With r2SCAN, we obtain for interstitial silicon in VSi$_2$ (No. 180) (remark: not checked against measurements) an effective formation energy at 300 °C and exact stoichiometry of 4.56 eV.
Calculations on one impact of a neutral 36 eV Ar atom on (0001)-oriented graphite (normal impact, aim point at in-plane distances of 0.08 and 1.36 Å from two outermost-layer C atoms, sample at 0 K, depths referenced to the topmost host atom, negative outward) with r2SCAN molecular dynamics (remark: one trajectory, not a mean) yield an instantaneous separation r between the projectile and its nearest neighbour at 65.7 fs of 1.84 Å, an instantaneous separation r between the projectile and its nearest neighbour at 78.4 fs of 2.20 Å, an instantaneous separation r between the projectile and its nearest neighbour at 88 fs of 3.10 Å and an instantaneous separation r between the projectile and its nearest neighbour at 97.8 fs of 3.73 Å.
With RPBE, we obtain for an individual Cu atom on an uncovered NiAl(110) substrate (remark: the same calculation in r2SCAN+rVV10 missed its lab check on metal adatoms) an E$_{ad}$, free-atom reference (negative for exothermic adsorption) of -2.587 eV.
Calculations on an Ru atom inserted into amorphous Ta$_2$O$_5$ (average of the lowest-energy sites of the cells) with DD-PBE0 on r2SCAN geometries (remark: not checked against measurements; a learned potential made the glass; charge or spin leaves the guest in some cells) yield an acceptor ionization energy (0/-) of 4.77 eV.
With PBE0-D3(BJ)//ωB97X-D3(BJ), we obtain for dissociative electron attachment to gas-phase Mo(O)HCl yielding MoOCl⁻ + H (remark: not checked against measurements; a ground state's spin is unsure) a 0 K thermochemical threshold energy of 1.52 eV.
Calculations on single Sn atom on Se-deficient freestanding monolayer 1H-WSe$_2$, two neighbouring Se atoms removed from the top surface with HSE06+rVV10 on r2SCAN+rVV10 geometries (remark: not checked against measurements) yield a ΔE‡ for downward passage through the sheet, relative to the landing site on the upper face of 5.33 eV and an activation energy for passing through the sheet from below, starting from the landing site of 3.00 eV.
With RPBE + transition-state theory with a kT/h prefactor, we obtain for a near-interface Si DB (back bonds to 2 Si + 1 O) in HfO$_2$/SiO$_2$/Si(001) model 2 (0.5 Å into the Si from interface 1, the upper (001) face of Si against SiO2, total charge 0, reaction: Si• + H2 → Si-H + H) (remark: one path at one site in one model; the released atom ends up bonded, not free; the same calculation in HSE06 missed its lab check) a common logarithm of the forward rate coefficient in s⁻¹, with zero-point correction, at 125 °C of 3.6, a common logarithm of the forward rate coefficient in s⁻¹, with zero-point correction, at 400 °C of 7.6, a base-10 logarithm of the reverse rate constant (s⁻¹) including zero-point energy at 125 °C of -4.1 and a base-10 logarithm of the reverse rate constant (s⁻¹) including zero-point energy at 400 °C of 3.1.
With PBEsol, we obtain for the band of the rock of CH3 bonded to N (mixed with the rock of CH3 bonded to C; the lower in wavenumber of 2 such; 4 modes per cell) at the reacting site before the step O-H* + O-Hf(NEtMe)3* → (O)2Hf(NEtMe)2* + HNEtMe (earlier: Hf(NEtMe)4 binds at O-H and loses NEtMe as HNEtMe) on amorphous SiO$_2$ with 4.1 OH/nm² (cell covering 1.5 square nanometres) (remark: not checked against measurements; one small patch, and a learned potential made the glass) a surface-normal component of the infrared intensity per cell of 3.7 km/mol.
Calculations on a silicon monovacancy in zircon-type HfSiO$_4$ (charge 0, spin 1, about C1 symmetry, nucleus: Si with 4 O at 1.62 to 1.64 Å, 3.08 Å from the atom with the most spin) with r2SCAN on HSE06 geometries (remark: a lower, rearranged state exists; the state is in doubt; the isotropic part lacks core polarization) yield a ²⁹Si Fermi contact term of 0.56 MHz and an anisotropic part b of the silicon-29 hyperfine interaction (where A∥ = a + 2b) of -0.40 MHz.
With r2SCAN+rVV10, we obtain for interstitial C at the coincidence interface of tetragonal MoSi2(110) with two sheets of graphene (most stable interstitial site, one solute atom per 0.71 nm², matched at 4:13 surface cells, rotated by 13.9°, graphene strained by 2.1% and 1.8%) (remark: not checked against measurements; an idealized interface, with no sites tried inside the graphene) an energy of the segregated solute minus that of the solute at an interstitial site in bulk MoSi$_2$ of -4.03 eV.
With r2SCAN, we obtain for an O atom (bonded to 3 Ga; 3.96 Å from the defect) at interstitial H (charge +1; as a hydroxyl; nearest metals Ga at 2.5 Å, Ga at 2.7 Å, Ga at 2.8 Å, Ga at 2.8 Å and Ga at 2.8 Å) in Ga$_2$O$_3$ (amorphous) (remark: not checked against measurements; a learned potential made the glass; without the cell's charged background, about 0.2 eV higher per unit of positive charge; with the core hole its sign may differ) an initial-state O 1s binding energy relative to the average for oxygen in the defect-free film of 0.32 eV and a ΔE$_B$(O 1s, initial state) with respect to the same site in the defect-free cell of 0.04 eV.
Calculations on Rh single atom on a free-standing 1H-WS$_2$ monolayer with a single O-for-S substitution in the top S layer with rev-vdW-DF2 on r2SCAN+rVV10 geometries (remark: not checked against measurements) yield a ΔE‡ for downward passage through the sheet, relative to the landing site on the upper face of 4.39 eV and an activation energy for passing through the sheet from below, starting from the landing site of 4.78 eV.
With RPBE//rev-vdW-DF2, we obtain for the dissociation step Mo(HF)(NH)F$_5$(ad) → Mo(NH)F$_5$(ad) + HF(ad) on β-Mo$_2$N(001) with mixed Mo/N termination (remark: this method puts whole depositions too far uphill; a bond is so stretched that an adsorbate may be little more than its pieces) a ΔE of reaction with adsorbates at infinite separation of -0.12 eV.
With harmonic transition-state theory on RPBE//rev-vdW-DF2, we obtain for cyclo[CH(O)CHCH$_2$CH$_2$CHCH]_ads → cyclo[CH(O)CHCH$_2$CHCHCH]_ads + H_ads at the iridium (111) surface a log10 k$_f$(200 °C) in s⁻¹ of 10.1, a log10 k$_f$(300 °C) in s⁻¹ of 10.6, a log10 k$_f$(400 °C) in s⁻¹ of 11.0 and a log10 of the reverse rate coefficient in s⁻¹ per surface site at 300 °C, for unit coverages of the reacting species of 4.7.
With RPBE, we obtain for interstitial C at the coincidence interface of Al3Sc(111) with Ta-terminated WC-type TaN(0001) (one solute atom per 0.87 nm², matched at 1:4 surface cells, rotated by 0°, TaN strained by -1.6% and -1.6%) (remark: the same calculation in r2SCAN missed its lab check; an idealized interface, with no sites tried inside the TaN; a lower, rearranged form isn't counted; the conductor would break within itself first) a change in ideal work of separation per segregant atom, Rice-Wang thermodynamic model, segregant on the TaN fracture surface (negative if embrittling) of -0.68 eV.
With HSE06, we obtain for a pair made of a boron-on-silicon substitution and a silicon monovacancy in zinc-blende SiGe (an ordered alloy, charge -1, spin 1, about Cs symmetry, nucleus: Si with 4 Ge at 2.40 to 2.41 Å, 6.19 Å from the atom with the most spin, mean of 2 alike) (remark: the isotropic part lacks core polarization) a ²⁹Si Fermi contact term of -5.27 MHz and an anisotropic part b of the silicon-29 hyperfine interaction (where A∥ = a + 2b) of -1.12 MHz.
With RPBE//rev-vdW-DF2, we obtain for the reaction AlCpCl* → AlCl* + (Cp)* on Al-terminated RuAl(100) (remark: this method puts whole depositions too far uphill) a ΔE of reaction with adsorbates at infinite separation of 0.10 eV.
Calculations on the CH$_3$C(CH$_3$)OH/Rh(111) adsorption system with rev-vdW-DF2 yield a net QTAIM charge on the adsorbate of -0.04 e, a ΔΦ$_{ads}$ at an area of 1.01 nm² per adsorbate of -0.76 eV and an ω$_{max}$ of the adsorbate (harmonic) of 3469 cm-1.
Calculations on tetragonal (P42/nmc) HfO2 with Y on 6.25% of the cation sites and compensating vacancies on 1.56% of the O sites (clamped to the polar phase's (111) plane at +3% biaxial strain, in its own lowest orientation, one quasi-random Hf30Y2O63 cell) with r2SCAN (remark: not checked against measurements; the tetragonal cell is distorted, and is tetragonal only on average) yield an orientationally averaged ε$_∞$ of 4.59.
With ωB97M-V/SMD//B3LYP-D4, we obtain for the intermediate in the aqueous cleavage of the Si-N bond of Si(NHSiH3)2(NH2)-NH2 (a cluster model of silicon nitride) by H3PO4 (3 further explicit waters, etchant at 1 mol/L, associative path; at this point: adduct) a Wiberg bond order between the central Si and the leaving N of 0.44, a charge of the central Si in Knizia's intrinsic atomic orbital scheme of 1.73 e, a q$_{IAO}$(leaving N) of -0.76 e and a WBI(Si–O, new bond) of 0.65.
Calculations on a single Fe adatom on monolayer MoS$_2$ (prior to any reaction with the substrate) with r2SCAN+rVV10 (remark: this method missed its lab check) yield an adsorption energy relative to the isolated gas-phase atom (positive = exothermic) of 2.07 eV.
Calculations on an O vacancy near where Al$_2$O$_3$ meets the cation-terminated (001) face of In$_{0.5}$Ga$_{0.5}$As (4.5 Å into the amorphous Al2O3 from interface 2, the lower cation-terminated (001) face of In0.5Ga0.5As against Al2O3, at a site bonded to 3 Al) with r2SCAN (remark: one site in one model; one charge is only metastable; a lower structure may be missing; the same calculation in HSE06 missed its lab check) yield a defect transition level (+2/0) above E$_V$ of In$_{0.5}$Ga$_{0.5}$As of 1.77 eV.
With r2SCAN+rVV10, we obtain for NF3 adsorbed on Si(111), with one H on each top Si atom (coverage 0.87 per nm², reacted: split into NF2 (on Si) and F (on Si), 1 F-N bond opened) (remark: not checked against measurements; other products may be lower) a ΔE$_{ads}$, reactive, from the gas phase (exothermic < 0) of -2.42 eV.
With r2SCAN+rVV10, we obtain for polar orthorhombic (Pca21) ZrO2 with Cd on 3.12% of the cation sites and compensating vacancies on 1.56% of the O sites (stress-free, one quasi-random Zr31CdO63 cell) (remark: not checked against measurements) a unit-cell dimension a of 5.271 Å, a b of 5.061 Å and a lattice parameter c of 5.101 Å.